{"compound": "Hg3Sb2S2Cl8", "space_group": "C2/m", "method": "PBEsol+D3(BJ)", "remark": "doubtful: it includes the strain energy of another functional's geometry", "formation energy per atom [eV atom⁻¹]": -0.78}
{"compound": "HgSe6Zn5", "space_group": "Pm, #6", "system": "neutral Zn monovacancy (V_Zn) (site 1 of 5), 24-atom cell", "method": "DFT-r2SCAN", "average outward movement of the atoms coordinating the defect site [Å]": -0.088, "maximum host-atom displacement [Å]": 0.183}
{"compound": "C4Hf2NNbTi2", "space_group": "Imm2, #44", "method": "DFT-r2SCAN", "V/N [Å³/atom]": 11.2}
{"compound": "(1 0 0)-oriented CGeSn2 surface", "space_group": "Pmn21, #31", "system": "3.9 Å film", "method": "DFT-r2SCAN", "ionization potential (IP) [eV]": 4.80}